Calculated properties

crystal	symmetry	system	method	remark	result
NNb	P-6m2, No. 187	point defect Pd_i	r2SCAN	-	QTAIM atomic charge q(Pd) -0.48 e; μ(Pd) 0 Bohr magnetons; relaxation volume ΔV_rel 23.2 Å3; closest Pd-N contact 1.96 Å; closest Pd-Nb contact 2.35 Å
diamond cubic Si	Fd-3m	B on Si's site next to interstitial Ni, charge 0, spin 1/2, about Cs symmetry, nucleus: Si with 4 Si at 2.35 to 2.37 Å, 4.68 Å from the atom with the most spin	PBEsol on HSE06 geometries	another electronic state than HSE06's	atomic spin population (Voronoi partitioning) 0.009 electrons
γ-InSe in space group R3m with P on 3.12% of its Se sites, N(P) = 5.3×10²⁰ cm⁻³	-	bulk vdW solid, neutral dopant array, 3-fold In-coordinated site in the lower half of the layer (z), undoped-host lattice parameters from r2SCAN+rVV10, site point group 3m, SOC off	HSE06 on r2SCAN+rVV10 geometries	not checked against measurements; another form is close in energy, and other methods may prefer it	energy of the VBM above the Fermi level for the undoped host at the same hole concentration, assuming rigid bands 0.320 eV; N(EF) of the undoped host with rigid bands at the same hole concentration 2.8e+21 per eV per cm³
CW	P-6m2, No. 187	unsupported 1.28-nm-thick nanosheet with (0001) faces, made, conduction along [11-20] at 300 K, ordered array of 6.8 chlorine adatoms per nm² on the upper face of 9 atomic layers ending in tungsten on both sides	RPBE on rescaled r2SCAN geometries	not checked against measurements; the adsorbed atoms are so close that they probably repel and overlap	width-normalized ballistic conductance 5.71 G₀/nm; G_ballistic/A 0.344 ×10¹⁵ S/m²; ballistic G/A as a fraction of the bulk value 1.25; bulk-normalized conductivity (CRTA, same τ as bulk) 0.998; fraction of the adsorbate-free film's ballistic conductance along the same lattice direction 0.857
B2Ta	P6/mmm, No. 191	point defect Cl_i, minimum-energy position, CN = 1 (Cl–B), via dissociation of HCl into dissolved Cl and free H2	r2SCAN+rVV10 on rescaled r2SCAN geometries	not checked against measurements; the real crystal is probably full of vacancies, unlike this ideal one; the small cell strains the interstitial, raising its energy	solution energy without ZPE correction 12.00 eV; ΔE_sol (with r2SCAN ZPE correction) 12.04 eV
W	Im-3m	randomly placed Sb atoms on W sites, 12.0 per 100 lattice sites	LDA on PBEsol geometries	-	DOS at EF 0.47 states/(eV atom)
S-site In in free-standing 1T-HfS2 single layer	-	-	r2SCAN+rVV10	such values missed their lab check	transition level ε(+1/+2) measured from the VBM 0.92 eV; transition level ε(+1/+2) measured down from the CBM 0.71 eV; vacuum-aligned ε(+2/+1) -5.79 eV
unmodified AlN (10-10) surface	-	ordered monolayer of the carboxylic acid C3H6O2 (R-COOH → RCOO* + H*, R = ethyl, H* on a surface anion), grafting density 3.24 molecules/nm², 1 per simulation cell	optB88-vdW on rev-vdW-DF2 geometries	this kind of calculation missed its lab check; such changes were mostly too negative	work function shift relative to the uncoated surface, from the vacuum potential step in the absence of band bending -1.87 eV
ZrO2:Mg,W (6.25 and 6.25 cat%, respectively) in the monoclinic P21/c phase	-	fully relaxed, single Zr28Mg2W2O64 SQS	r2SCAN+rVV10	-	mean static relative permittivity at constant strain 20.7; smallest principal component of the clamped static dielectric tensor 16.7; intermediate principal value of the clamped static dielectric tensor 22.0; largest principal static εr at constant strain 23.5
slab model of the monoclinic HfO2 (-111) surface (P21/c, free-standing, 6 cation layers)	-	2 H2O per face per 44 Å² cell, 2 Y_Hf and 1 O vacancy, surface-layer dopants	r2SCAN+rVV10	not checked against measurements; includes a lasting rearrangement of the host	ECN_av(Y) 6.25; average bond length d_avg at the Y site 2.280 Å; ⟨q_Bader⟩ of Y 2.25 e; Y–Y nearest-neighbour separation 3.58 Å; d_min(Y–V_O) 3.63 Å; mean bond-vector change far from the dopant atoms 0.00 Å
ligand exchange reaction [Pt(C3H4N2)(H2O)3]²⁺ + C3H4N2 → [Pt(C3H4N2)2(H2O)2]²⁺ + H2O in water	-	ligand, in any protonation state: imidazole	r2SCAN-D4/SMD//B3LYP-D4 with no outer waters	the same calculation in ωB97M-V/SMD missed its lab check; the method's mean absolute error on like measurements is 10.1 log units	log K for binding at 25 °C 16.1
unsaturated bond on a Ge atom bonded to three other Ge atoms, close to the interface of GeO2 on Ge(001)	-	1.5 Å into the Ge from interface 2, total charge 0, reaction: Ge• + HF → Ge-F + H	HSE06	one path at one site in one model; the released atom ends up bonded, not free; not checked against measurements	initial-state energy on the reaction path, measured from the bare neutral dangling bond and isolated HF -0.09 eV; apparent reaction barrier measured from the isolated neutral dangling bond and gaseous HF 1.54 eV; final-state energy on the reaction path, measured from the unreacted neutral dangling bond and isolated HF 1.07 eV
encounter complex in the gas-phase protolytic reaction of Al(CH3O)2F with CH3OH yielding Al(CH3O)3 and HF	-	singlet spin state	r2SCAN-D4//ωB97X-D3(BJ)	not checked against measurements	H − H(separated reactants) at 298 K -114.1 kJ/mol
bare Ta(110)	-	surface Ta atom (bonded to H and 10 Ta, and to Si and I of the adsorbate; 0.2 Å above the adsorbate-free surface's top heavy atom) beside reacted SiH2I2 (split into SiH (on Ta), H (on Ta) and 2 × I (on Ta)), coverage 0.81 per nm²	PBEsol ΔSCF on r2SCAN+rVV10 geometries	its lab check passed, but had no case like this; other products may be lower	EB(Ta 4f7/2) (EF = 0, calibrated to one experimental line) 22.31 eV; XPS chemical shift of Ta 4f7/2 from the substrate component 0.75 eV
amorphous oxide with a metal composition of In:Ga:Zn = 3:1:1	-	O atom (bonded to 3 In and 1 Ga; to 3 In, 1 Ga and 1 Zn without the defect; 4.00 Å from the defect) at an O vacancy (charge 0; the missing O was bonded to 4 In; nearest metals In at 1.9 Å, In at 2.3 Å, In at 2.6 Å, In at 2.6 Å and In at 2.8 Å)	HSE06 on r2SCAN geometries	such values missed their lab check; a learned potential made the glass; it may ionize in a larger cell	oxygen-17 quadrupolar coupling C_Q 2.05 MHz
the aqueous cleavage of the Si-Ge bond of Si(GeH3)(OH)2-GeH3 (a cluster model of SiGe) by HF	-	1 further explicit water, etchant at 1 mol/L, associative path	LC-ωPBE-D3(BJ)/SMD//B3LYP-D4	this method missed its lab check; the change with temperature is unreliable; ωB97M-V's barriers for Ge and SiGe are far above those from measured etch rates	log10 of the per-bond transition state theory rate in s⁻¹ at 80 °C in 1 M etchant -2.2
substitutional F on one Al site 2.9 Å below the Al-terminated NiAl(100) surface	-	fluorine relaxes away from the ideal site	RPBE on rescaled rev-vdW-DF2 geometries	the same calculation in rev-vdW-DF2 missed its lab check on pure metals	seg. energy (ref. like site at depth 5.7 Å, negative favors this site) -0.98 eV
reaction of TaBr4I with HI to form TaBr3I2 and HBr in the gas phase	-	-	ωB97X-D3(BJ)	-	Ta–I internuclear separation for the new bond in the first-listed product 2.60 Å; MBO of the newly formed Ta–I bond in product 1 1.28; q_Hirshfeld(Ta) in product 1 0.42 e; distance between the newly bonded H and Br atoms in the second product 1.42 Å; H–Br Mayer bond order in the second product (new bond) 0.99
InAlP2	P-4m2	Ni on In's site	r2SCAN with HSE06 band edges	less sure for a partly filled d or f shell; this method missed its lab check	transition level ε(-1/0) measured from the VBM 0.76 eV; transition level ε(-1/0) measured down from the CBM 1.50 eV; transition level ε(-2/-1) measured from the VBM 1.86 eV; transition level ε(-2/-1) measured down from the CBM 0.40 eV
bare anatase TiO2(101)	-	surface O atom (bonded to 2 Ti, and to Al of the adsorbate; level with the adsorbate-free surface's top heavy atom) beside intact adsorbed AlCl3, coverage 0.86 per nm²	PBEsol ΔSCF on r2SCAN+rVV10 geometries	its lab check passed, but had no case like this	binding energy Eb of the oxygen 1s level with respect to the vacuum level of the surface without adsorbates (calibrated to one measured line) 536.29 eV; XPS chemical shift of O 1s from the substrate component 0.62 eV
reduced-density amorphous InGaZnO4 (ρ = 4.75 g cm⁻³)	-	O vacancy holding one H (charge 0; as H on metal; the missing O was bonded to 2 In and 1 Ga; nearest metals Ga at 1.8 Å, In at 2.3 Å, Zn at 2.9 Å, In at 3.0 Å and Ga at 3.1 Å)	HSE06 on r2SCAN geometries	not checked against measurements; a learned potential made the glass; this form is never the stable one in HSE06	square root of the second central moment of the full EPR spectrum due to In, Ga and H hyperfine interactions 776.2 mT; standard deviation of the full EPR spectrum due to In, Ga and H hyperfine splittings excluding the largest-contributing nucleus 21.6 mT; spin participation number divided by the number of atoms in the cell (N ≈ 170) 0.017
aqueous cleavage of the Si-Si bond of SiF3-SiF3 (a cluster model of silicon) by F⁻	-	3 additional explicit water molecules, 1 M etchant, associative mechanism	ωB97M-V/SMD//B3LYP-D4	this method missed its lab check	electronic energy of the reactant complex relative to the isolated reactants -51.1 kJ/mol; ΔEel (separated reactants → INT1 adduct) -122.8 kJ/mol; electronic energy of the second transition state relative to the separated reactants (Si-F forms and 3 H transfers) -108.3 kJ/mol; electronic energy of the adduct intermediate IM2 with respect to the separated reactants -160.9 kJ/mol; electronic energy of the third transition state relative to the separated reactants (Si-Si breaks) -117.3 kJ/mol; third-intermediate electronic energy relative to separated reactants, after bond scission with a new group on the centre -124.6 kJ/mol
InP	-	Sn_In–H_i pair, charge 0, C3v symmetry, local vibrational mode: the highest of 4, mainly a stretch of P-H	HSE06 at r2SCAN's lattice	-	harmonic frequency calculated in the 64-atom host supercell with one k-point 2213 cm^-1
bare Rh(111)	-	band of the Rh-H stretch of RhH bonded to 9 Rh and Si (one mode per cell) at the reacting site before the step SiH2Cl* → SiH2* + Cl* (earlier: SiH2Cl2 dissociates at its bond to Cl), 1.0 nm² cell	r2SCAN+rVV10	such values missed their lab check in r2SCAN+rVV10	harmonic normal-mode frequency 1952 cm^-1; 0→1 transition wavenumber (Morse oscillator estimate) 1884 cm^-1; harmonic wavenumber after deuteration (H → D) 1386 cm^-1
amorphous In-Zn oxide (In:Zn = 1:1)	-	O atom (bonded to 2 In and 2 Zn at 2.02 to 2.17 Å), defect-free, quenched sample 5	r2SCAN with semicore states	such values missed their lab check; a learned potential made the glass	oxygen-17 quadrupolar coupling C_Q 2.09 MHz
monoclinic HfO2	P21/c	Y on Hf's site next to interstitial H, net spin 1 μB at charge +1 and 0 μB at charge 0	HISS + one-dimensional multiphonon theory with HSE06 coupling	the host also self-traps holes; from an extrapolated curve; near or past the s-wave limit, so it only shows fast capture; such values missed their lab check badly, and real capture can be far faster	hole capture cross section by direct multiphonon emission at 300 K for the defect in charge state 0 1.3e-14 cm²
V_Si near the interface of HfO2/SiO2 on Si(110)	-	0.8 Å into the Si from interface 1, the upper (110) face of Si against SiO2, at a site bonded to 1 O + 3 Si	HSE06	one site in one model; includes a wider rearrangement of the stack; the carrier is trapped on other atoms nearby; this method missed its lab check	effective correlation energy U (negative for negative-U behavior), charge state 0 1.60 eV; effective correlation energy U (negative for negative-U behavior), charge state -1 0.17 eV
GaN	-	Fe_Ga–In_Ga pair, total magnetic moment 5 μB for q = 0 and 4 μB for q = -1, metastable configuration at q = -1	HSE06	such values missed their lab check	lattice relaxation energy in charge state 0, starting from the relaxed structure of charge state -1 0.55 eV; Huang–Rhys factor in charge state 0, starting from the geometry of charge state -1 8.0; effective phonon energy ħΩ in charge state 0, along the 0/-1 configuration coordinate 63 meV; lattice relaxation energy in charge state -1, starting from the relaxed structure of charge state 0 0.53 eV; Huang–Rhys factor in charge state -1, starting from the geometry of charge state 0 8.0; effective phonon energy ħΩ in charge state -1, along the 0/-1 configuration coordinate 59 meV
α-cristobalite SiO2(101) with 4.9 Q³ silanols/nm²	-	C atom (in C4H11O2Si; bonded to 2 H, O and C; one of 2 alike) of the adsorbed product of the step O-Si(OEt)3* → O-SiH(OEt)2* + MeCH=O (earlier: Si(OEt)4 binds at O-H and loses OEt as EtOH), θ = 0.61 nm⁻²	r2SCAN ΔSCF on r2SCAN+rVV10 geometries	its lab check passed, but had no case like this; the product may have lower forms	binding energy Eb of the carbon 1s level with respect to the vacuum level of the surface without adsorbates (calibrated to one measured line) 292.36 eV
Mo(110) with half a monolayer of O adsorbed at three-fold hollows in a (2×1) pattern	-	N atom (in C9H24HfN3; bonded to 2 C and Hf; one of 2 alike) of reacted Hf(NEtMe)4 (split into C9H24HfN3 (on Mo and O) and C3H8N (on Mo)), θ = 0.55 nm⁻²	r2SCAN ΔSCF on r2SCAN+rVV10 geometries	its lab check passed, but had no case like this; other products may be lower	EB(N 1s) (EF = 0, calibrated to one experimental line) 397.80 eV
zinc blende AlN with Sr on 16.7% of the cation sites and Ge on 16.7% of the cation sites	-	stress-free, one quasi-random Al32Sr8Ge8N48 cell	PBEsol	not checked against measurements	unit-cell parameter a 4.569 Å
Ta3N5	Cmcm	Mn on Ta's site, on the 8f site with 6 N neighbours at a mean 2.09 Å	DD-RSH-CAM	a lower state may be missing; this method missed its lab check on levels	ZPL of the conduction-band-to-defect transition (initial charge state -1) 1.31 eV; E_rel (e⁻ capture at q = -1) 0.70 eV; mean phonon energy of the q → q − 1 electron-capture transition with q = -1 71 meV; S (Huang–Rhys, lower bound) for e⁻ capture at q = -1 9.8; classical barrier height Eb for radiationless electron capture at defect charge -1 0.13 eV; peak emission energy Eem for electron capture at charge -1 (if radiative) 0.61 eV